FeZn2 [Cmcm] | r²SCAN | formation energy: -0.02 eV per atom
Ti2VO4 [C2/m, no. 12], (001) facet | r²SCAN+U | surface energy: 1.13 J/m²
Sr3CuAg2 [Pnma, no. 62] | r²SCAN+rVV10 | net magnetic moment: 0.00 μB per atom
Nb5Si3 [P6_3/mcm, no. 193], Cl at an interstitial site (Cl(i)) | r²SCAN | binding energy of one added Cl atom: 0.58 eV | volume that one added Cl atom takes up: 9.4 Å³ | change of the cell's net moment with one Cl atom added: 0.00 μB
Hg3ZnSe4 [I-42m, no. 121] | the study of doping limits (r²SCAN+rVV10, against HSE06's band edges) | n-type doping limit below the conduction-band bottom: -0.75 eV | p-type doping limit above the valence-band top: -0.24 eV
Fe4Al3 [P1, no. 1], (01-3) facet | r²SCAN | adsorption energy of whole N2 in r2SCAN: -0.51 eV
Ru2Ir3 [C2/c, no. 15] | r²SCAN (remark: 52% if the elements aren't told apart) | share of the equilibrium shape on its main form of face: 19 %
LuYO3 [Pnma] | r²SCAN+rVV10 | density: 7.76 g/cm³ | energy above competing phases: 64 meV/atom | cohesive energy: 7.35 eV/atom